Computed values

crystal & symmetry & case & theory & result \\
\hline
AgPtCd$_{2}$ & Pmmm, orthorhombic & - & DFT-r2SCAN & density of states within about 0.2 eV of the Fermi level 0.308 states/eV per atom; mean Fermi velocity 10.24 10⁵ m/s; shear modulus (Hill average) 31.24 GPa; Young's modulus (Hill average) 85.86 GPa; Poisson's ratio (Hill average) 0.374; longitudinal speed of sound in a polycrystal 3.557 km/s \\
Au$_{2}$BaP$_{4}$ & I4/mmm, tetragonal & - & DFT-PBEsol & density of states within about 0.2 eV of the Fermi level 0.387 states/eV per atom; shear modulus (Hill average) 12.07 GPa; Young's modulus (Hill average) 34.59 GPa; elastic constant C11 139.7 GPa; elastic constant C12 38.61 GPa; elastic constant C13 78.08 GPa \\
CuSr$_{2}$Ge & R3m, rhombohedral & - & DFT (LDA) & density of states within about 0.2 eV of the Fermi level 0.838 states/eV per atom; mean Fermi velocity 2.560 10⁵ m/s \\
Ir$_{3}$Sc$_{4}$ & R$\bar{3}$m, rhombohedral & - & BEEF-vdW & density of states within about 0.2 eV of the Fermi level 0.589 states/eV per atom \\
Hf$_{4}$C$_{3}$N & Cmmm, orthorhombic & - & TM & density of states within about 0.2 eV of the Fermi level 0.161 states/eV per atom \\
PbH$_{4}$ & C2/c, monoclinic & under 8 GPa & DFT-HSE06 & density of states within about 0.2 eV of the Fermi level 0.049 states/eV per atom \\
Ta$_{3}$B$_{2}$ & P4/mbm, tetragonal & - & SOGGA & density of states within about 0.2 eV of the Fermi level 0.261 states/eV per atom \\
InAuPtCa & R3m, rhombohedral & - & DFT-PBEsol & density of states within about 0.2 eV of the Fermi level 0.437 states/eV per atom; mean Fermi velocity 7.746 10⁵ m/s; shear modulus (Hill average) 26.99 GPa; Young's modulus (Hill average) 69.96 GPa; elastic constant C11 154.2 GPa; elastic constant C12 92.83 GPa \\
GaPtZr & P6$_{3}$/mmc, hexagonal & - & HISS+SOC & density of states within about 0.2 eV of the Fermi level 0.483 states/eV per atom \\
La5Al & Cmmm & - & DFT-r2SCAN & density of states within about 0.2 eV of the Fermi level 1.242 states/eV per atom; Drude plasma energy (mean over directions) 3.427 eV; resistivity times mean free path, ρλ (mean over directions) 16.14 10⁻¹⁶ Ω m² \\
AlHfZr$_{6}$ & P$\bar{6}$m2, hexagonal & - & WC & density of states within about 0.2 eV of the Fermi level 0.836 states/eV per atom \\
ordered Ge$_{0.5}$Sn$_{0.5}$ & P$\bar{6}$m2, hexagonal & - & DFT-PBEsol & density of states within about 0.2 eV of the Fermi level 0.052 states/eV per atom \\